Simulation summary

DFT-LDA run on Cd2Zn2Se3Te (space group C2), Bi substituting for Te, 1 in 4 (remark: doubtful: it includes the strain energy of another functional's geometry) finished: substitution energy E_sub = 1.95 eV
DFT (PBEsol) run on Cr2TaNbC4 (space group R-3m) finished: formation energy per atom = -0.24 eV atom⁻¹
BLYP run on hcp Ru (space group P6_3/mmc), Au_{Ru}, 1/36 substitution (remark: doubtful: it includes the strain energy of another functional's geometry) finished: substitution energy E_sub = 1.42 eV
r2SCAN+rVV10+SOC run on IrMoO5 (space group Amm2), V substituting for Mo, 1 in 4 (remark: doubtful: the average over energy may be far from the value at the Fermi level itself, and can even change the other way) finished: mean density of states in a window of roughly ±0.4 eV centred on E_F = 0.264 states/eV per atom